When a complex of Cd on the In site and Cd on the In site in zinc-blende InP (F-43m) (charge -1, spin 1/2, about C2v symmetry, nucleus: P with 3 In at 2.54 to 2.55 Å and 1 Cd at 2.58 Å, 4.14 Å from the atom with the most spin, mean of 2 alike) is calculated with r2SCAN on HSE06 geometries (remark: probably depends on the cell's size; the isotropic part lacks core polarization), the A<sub>iso</sub>(³¹P) is 59.2 MHz and the b(³¹P) (A∥ = a + 2b) is 32.4 MHz.
We ran HSE06 hybrid DFT on a Ga antisite on the P site in zinc-blende GaP (charge -1, spin 1/2, about Cs symmetry, nucleus: P with 4 Ga at 2.35 to 2.37 Å, 3.97 Å from the atom with the most spin) (remark: the isotropic part lacks core polarization) and found that its A<sub>iso</sub>(³¹P) is 37.7 MHz and its b(³¹P) (A∥ = a + 2b) is 12.0 MHz.